Q: What does r2SCAN shifted to the HSE06 gap give for Ca4Ta2O9 (space group Pbcn)?
A: The index of refraction for a-polarized light (589 nm) is 1.94, the index of refraction for b-polarized light (589 nm) is 1.94 and the RI at 589 nm (along c) is 1.87.

Q: What does DFT-r2SCAN give for BaPt2GaGe (space group I4mm)?
A: The average Ba Bader charge is 1.34 e, the average Pt Bader charge is -0.91 e, the average Ga Bader charge is 0.34 e and the average Ge Bader charge is 0.14 e.